Calculated properties

Fe + Xe system (two neutral atoms in free space), CM-frame energies, classical scattering off the repulsive wall of the lowest electronic state found by scalar-relativistic CCSD(T) (remark: not checked against measurements; a point of its curve is missing; less sure, as one determinant describes the pair poorly) -> MTCS at 100 eV 4.55 Å², MTCS at 300 eV 2.83 Å², MTCS at 1000 eV 1.52 Å²
Xe + La system (two neutral atoms in free space), CM-frame energies, classical scattering off the repulsive wall of the lowest electronic state found by scalar-relativistic CCSD(T) (remark: not checked against measurements; less sure, as one determinant describes the pair poorly) -> MTCS at 100 eV 7.01 Å², MTCS at 300 eV 4.18 Å², MTCS at 1000 eV 2.21 Å², MTCS at 3000 eV 1.16 Å²
Ga + Re system (two neutral atoms in free space), CM-frame energies, classical scattering off the repulsive wall of the lowest electronic state found by scalar-relativistic CCSD(T) (remark: not checked against measurements; less sure, as one determinant describes the pair poorly) -> MTCS at 100 eV 4.57 Å²
F + Hf system (two neutral atoms in free space), CM-frame energies, classical scattering off the repulsive wall of the lowest electronic state found by scalar-relativistic r2SCAN (remark: not checked against measurements) -> MTCS at 100 eV 2.89 Å², MTCS at 300 eV 1.79 Å², MTCS at 1000 eV 0.956 Å², MTCS at 3000 eV 0.472 Å²
Zn + As system (two neutral atoms in free space), CM-frame energies, classical scattering off the repulsive wall of the lowest electronic state found by scalar-relativistic CCSD(T) (remark: not checked against measurements) -> MTCS at 100 eV 3.66 Å², MTCS at 300 eV 2.33 Å²
Mg + Cs system (two neutral atoms in free space), CM-frame energies, classical scattering off the repulsive wall of the lowest electronic state found by scalar-relativistic ωB97M-V (remark: not checked against measurements) -> MTCS at 100 eV 4.37 Å², MTCS at 300 eV 2.40 Å², MTCS at 1000 eV 1.19 Å², MTCS at 3000 eV 0.557 Å²
Si + Zr system (two neutral atoms in free space), CM-frame energies, classical scattering off the repulsive wall of the lowest electronic state found by scalar-relativistic r2SCAN (remark: not checked against measurements) -> MTCS at 100 eV 3.86 Å², MTCS at 300 eV 2.27 Å², MTCS at 1000 eV 1.08 Å², MTCS at 3000 eV 0.512 Å²
an isolated pair of neutral Ru and Xe atoms, lowest electronic state found, classical scattering by the repulsive part of the potential, by centre-of-mass energy by scalar-relativistic LDA (remark: not checked against measurements) -> MTCS at 100 eV 5.41 Å², MTCS at 300 eV 3.52 Å², MTCS at 1000 eV 1.96 Å², MTCS at 3000 eV 1.07 Å²
isolated neutral Rh–Rh atom pair, CM-frame energies, classical scattering off the repulsive wall of the lowest electronic state found by scalar-relativistic CCSD(T) (remark: not checked against measurements) -> MTCS at 100 eV 4.56 Å², MTCS at 300 eV 3.04 Å²
an isolated pair of neutral Sc and In atoms, lowest electronic state found, classical scattering by the repulsive part of the potential, by centre-of-mass energy by scalar-relativistic LDA (remark: not checked against measurements) -> MTCS at 100 eV 4.45 Å², MTCS at 300 eV 2.64 Å², MTCS at 1000 eV 1.40 Å², MTCS at 3000 eV 0.711 Å²
Co + Ge system (two neutral atoms in free space), CM-frame energies, classical scattering off the repulsive wall of the lowest electronic state found by scalar-relativistic ωB97M-V (remark: not checked against measurements) -> MTCS at 100 eV 3.58 Å², MTCS at 300 eV 2.26 Å², MTCS at 1000 eV 1.19 Å², MTCS at 3000 eV 0.604 Å²
an isolated pair of neutral Ge and Hg atoms, lowest electronic state found, classical scattering by the repulsive part of the potential, by centre-of-mass energy by scalar-relativistic CCSD(T) (remark: not checked against measurements) -> MTCS at 100 eV 4.85 Å², MTCS at 300 eV 3.18 Å²
Cl + Cd system (two neutral atoms in free space), CM-frame energies, classical scattering off the repulsive wall of the lowest electronic state found by scalar-relativistic ωB97M-V (remark: not checked against measurements; the basis may hold a barely bound electron too tightly) -> MTCS at 3000 eV 0.636 Å²
O + Rb system (two neutral atoms in free space), CM-frame energies, classical scattering off the repulsive wall of the lowest electronic state found by scalar-relativistic PBE0 (remark: not checked against measurements) -> MTCS at 100 eV 2.62 Å², MTCS at 300 eV 1.59 Å², MTCS at 1000 eV 0.756 Å², MTCS at 3000 eV 0.335 Å²
an isolated pair of neutral As and Ta atoms, lowest electronic state found, classical scattering by the repulsive part of the potential, by centre-of-mass energy by scalar-relativistic ωB97M-V (remark: not checked against measurements) -> MTCS at 100 eV 4.69 Å², MTCS at 300 eV 2.99 Å², MTCS at 1000 eV 1.69 Å², MTCS at 3000 eV 0.947 Å²
Ga + Pt system (two neutral atoms in free space), CM-frame energies, classical scattering off the repulsive wall of the lowest electronic state found by scalar-relativistic MP2 (remark: not checked against measurements) -> MTCS at 100 eV 4.58 Å²
F + Ni system (two neutral atoms in free space), CM-frame energies, classical scattering off the repulsive wall of the lowest electronic state found by scalar-relativistic CCSD(T) (remark: not checked against measurements) -> MTCS at 100 eV 2.25 Å², MTCS at 300 eV 1.29 Å², MTCS at 1000 eV 0.632 Å², MTCS at 3000 eV 0.290 Å²
Cu + Pd system (two neutral atoms in free space), CM-frame energies, classical scattering off the repulsive wall of the lowest electronic state found by scalar-relativistic Hartree-Fock (remark: not checked against measurements) -> MTCS at 100 eV 4.15 Å², MTCS at 300 eV 2.59 Å², MTCS at 1000 eV 1.42 Å², MTCS at 3000 eV 0.780 Å²
C + La system (two neutral atoms in free space), CM-frame energies, classical scattering off the repulsive wall of the lowest electronic state found by scalar-relativistic LDA (remark: not checked against measurements) -> MTCS at 100 eV 2.85 Å², MTCS at 300 eV 1.67 Å², MTCS at 1000 eV 0.794 Å², MTCS at 3000 eV 0.351 Å²
O + Hf system (two neutral atoms in free space), CM-frame energies, classical scattering off the repulsive wall of the lowest electronic state found by scalar-relativistic PBE0 (remark: not checked against measurements) -> MTCS at 100 eV 2.70 Å², MTCS at 300 eV 1.70 Å², MTCS at 1000 eV 0.900 Å², MTCS at 3000 eV 0.438 Å²
Mg + Se system (two neutral atoms in free space), CM-frame energies, classical scattering off the repulsive wall of the lowest electronic state found by scalar-relativistic MP2 (remark: not checked against measurements) -> MTCS at 100 eV 3.14 Å², MTCS at 300 eV 1.81 Å², MTCS at 1000 eV 0.906 Å², MTCS at 3000 eV 0.413 Å²
Mo + I system (two neutral atoms in free space), CM-frame energies, classical scattering off the repulsive wall of the lowest electronic state found by scalar-relativistic CCSD(T) (remark: not checked against measurements) -> MTCS at 100 eV 5.68 Å², MTCS at 300 eV 3.57 Å², MTCS at 1000 eV 1.94 Å², MTCS at 3000 eV 1.05 Å²
Cl + Hg system (two neutral atoms in free space), CM-frame energies, classical scattering off the repulsive wall of the lowest electronic state found by scalar-relativistic CCSD(T) (remark: not checked against measurements) -> MTCS at 100 eV 4.37 Å², MTCS at 300 eV 2.72 Å², MTCS at 1000 eV 1.48 Å²
an isolated pair of neutral Cl and Tc atoms, lowest electronic state found, classical scattering by the repulsive part of the potential, by centre-of-mass energy by scalar-relativistic CCSD(T) (remark: not checked against measurements) -> MTCS at 100 eV 3.83 Å², MTCS at 300 eV 2.38 Å², MTCS at 1000 eV 1.23 Å², MTCS at 3000 eV 0.595 Å²